Computed values

Task: estimate the vdW-DF-cx result for TaWSSe$_{3}$ (#156) (under uniaxial strain of -2% in the [11$\bar{2}$0] direction).
Answer: density of electronic states g(E) within roughly 0.2 eV on either side of the Fermi level 0.437 states/eV per atom

Task: estimate the PBE result for Rb$_{2}$CrF$_{6}$ (#225) (+1% (001) biaxial strain) (remark: doubtful: the average over energy may be far from the value at the Fermi level itself, and can even change the other way).
Answer: density of electronic states g(E) within roughly 0.2 eV on either side of the Fermi level 0.834 states/eV per atom

Q: What does LDA give for fluorite-type CoSi2 (Fm-3m) (+2% uniaxial strain along [111])?
A: The density of electronic states g(E) within roughly 0.2 eV on either side of the Fermi level is 0.341 states/eV per atom, the mean Fermi speed is 7.448 10⁵ m/s, the ΔE vs. the undeformed cell is 3.737 meV/atom and the uniaxial stress σ (positive in tension) is 4.727 GPa.

Q: What does r2SCAN give for AuScZn$_{2}$ (#225) (fixed AuAgZn$_{2}$ cell)?
A: The density of electronic states g(E) within roughly 0.2 eV on either side of the Fermi level is 0.277 states/eV per atom and the mean Fermi speed is 6.947 10⁵ m/s.